Cu$_{3}$NaO$_{2}$ in Ibam, no. 72 was studied in r2SCANh, where its calculated least direct gap equals 1.99 eV, its density equals 5.35 g/cm³ and its energy above competing phases equals 56 meV/atom. Within HSE06, CoNb2O6 in P42/mnm is found to have a calculated least direct gap of 3.09 eV and a calculated band gap with spin-orbit coupling of 3.04 eV. Within HSE06, Hg2CdTe2Se in Cmc21 is found to have a calculated least direct gap of 0.48 eV. CoNi$_{2}$O$_{24}$P$_{6}$Ti$_{3}$ in R3, no. 146 was studied in r2SCAN+U, where its calculated least direct gap equals 1.70 eV. Bi$_{2}$S$_{5}$Sr$_{2}$ in P$\bar{3}$m1, no. 164 was studied in HSE06+D3, where its calculated least direct gap equals 1.69 eV, its calculated band gap with spin-orbit coupling equals 1.03 eV, its density equals 5.47 g/cm³ and its energy above competing phases equals 64 meV/atom. Within HSE06, Sb$_{2}$Se$_{5}$Sn$_{2}$ in Pnma, no. 62 is found to have a calculated least direct gap of 0.96 eV and a calculated band gap with spin-orbit coupling of 0.81 eV. Within HSE06, BeNd$_{2}$O$_{5}$Sr in Pna2$_{1}$, no. 33 (remark: 4f levels left out) is found to have a calculated least direct gap of 5.39 eV. Cu$_{2}$S$_{5}$Sr$_{2}$Zr in C2/m, no. 12 was studied in HSE06, where its calculated least direct gap equals 1.14 eV. Bi$_{3}$O$_{6}$Y in Pa$\bar{3}$, no. 205 was studied in r2SCAN, where its calculated least direct gap equals 3.12 eV. Within HSE06, ScAl3N4 in Amm2 is found to have a calculated least direct gap of 4.38 eV, a density of 3.32 g/cm³ and an energy above competing phases of 203 meV/atom. Within HSE06, BiO$_{4}$Sc in I4$_{1}$md, no. 109 is found to have a calculated least direct gap of 1.35 eV and a calculated band gap with spin-orbit coupling of 1.38 eV. Within HSE06, Ca$_{4}$O$_{19}$Ta$_{6}$ in I23, no. 197 is found to have a calculated least direct gap of 4.35 eV, a density of 6.46 g/cm³ and an energy above competing phases of 103 meV/atom. Cu$_{2}$Se$_{3}$Ti in C2/m, no. 12 was studied in r2SCANh, where its calculated least direct gap equals 1.03 eV, its density equals 5.84 g/cm³ and its energy above competing phases equals 8 meV/atom. C$_{2}$CaO$_{6}$Sr in Pmc2$_{1}$, no. 26 was studied in HSE06, where its calculated least direct gap equals 6.89 eV. MoO$_{4}$Sc in P$\bar{1}$, no. 2 was studied in HSE06, where its calculated least direct gap equals 1.91 eV. Within HSE06, As$_{2}$S$_{4}$Sr in P1, no. 1 is found to have a calculated least direct gap of 2.19 eV. La$_{5}$O$_{12}$V$_{2}$ in C2, no. 5 was studied in r2SCAN+U, where its calculated least direct gap equals 1.57 eV. Within HSE06, zinc-blende BePo is found to have a calculated least direct gap of 2.44 eV and a calculated band gap with spin-orbit coupling of 1.41 eV. Within HSE06, Bi$_{3}$O$_{6}$Sm in Pa$\bar{3}$, no. 205 (remark: 4f levels left out) is found to have a calculated least direct gap of 3.93 eV and a calculated band gap with spin-orbit coupling of 3.69 eV. Ca4Hf4O11 in Pm was studied in HSE06, where its calculated least direct gap equals 1.52 eV and its calculated band gap with spin-orbit coupling equals 1.52 eV. Within HSE06, Ba$_{3}$Bi$_{2}$O$_{16}$P$_{4}$ in C2/c, no. 15 is found to have a calculated least direct gap of 5.60 eV, a calculated band gap with spin-orbit coupling of 4.83 eV, a density of 5.35 g/cm³ and an energy above competing phases of -13 meV/atom. Within r2SCANh, chalcopyrite CuGaSe$_{2}$ in I$\bar{4}$2d, no. 122 is found to have a calculated least direct gap of 1.27 eV, a calculated band gap with spin-orbit coupling of 1.23 eV, a density of 5.56 g/cm³ and an energy above competing phases of -69 meV/atom. In experiments on it, the band gap is 1.6 eV, the band gap is 1.68 eV (bulk) and the density is 5.56 g/cm³ (chalcopyrite). Within HSE06, Cu$_{2}$MgSe$_{3}$SiTe in Pmn2$_{1}$, no. 31 is found to have a calculated least direct gap of 1.90 eV. Ba$_{3}$Ge$_{2}$O$_{7}$ in I4/mmm, no. 139 was studied in HSE06, where its calculated least direct gap equals 3.00 eV.